DFT results

TiTaSi4 (F222), (110) surface, 8.3 Å film
functional: DFT (r2SCAN)
surface formation energy: 2.6 J/m2

E-phase TiNiSi, (100) face, 9.1 Å film
functional: DFT (r2SCAN)
electronic DOS in a window of about ±0.2 eV centered on the Fermi energy: 0.535 states/eV per atom

CrB-type nickel monoboride, (001) face, 10.4 Å film
functional: DFT (r2SCAN)
electron work function: 5.3 eV

Heusler TiRu₂Al (Fm3̄m)
functional: PET-MAD-S 1.6 (machine-learned potential)
formation energy: -0.9 eV per atom

Ta₈Si₇C (Fm3̄m)
functional: PET-OMat-S (machine-learned potential)
formation energy: -0.1 eV per atom

AlW2 (Fmmm), (001) surface, 13.1 Å film
functional: DFT (r2SCAN)
electron work function: 5.7 eV

platinum nickel telluride PtNiTe₂ (R3m), neutral Pt vacancy, under +1.5% of biaxial strain in the (0001) plane, 28-atom cell
functional: rev-vdW-DF2
mean outward relaxation of the nearest neighbours around the defect: -0.545 angstrom
greatest distance moved by any host atom: 0.715 angstrom

CaZn5B2N6 (I4/mmm)
functional: DFT (PBEsol)
remark: doubtful
electronic DOS in a window of about ±0.4 eV centered on the Fermi energy: 0.096 states/eV per atom